compound & system & theory & remark & oxygen-17 quadrupolar coupling C_Q [MHz] \\
\hline
amorphous InGaZnO4 (cooled at 3 K/ps) & O atom (bonded to 3 In and 1 Ga at 1.97 to 2.31 Å), defect-free, quenched sample 2 & r2SCAN with semicore states & such values missed their lab check; a learned potential made the glass & -2.27 \\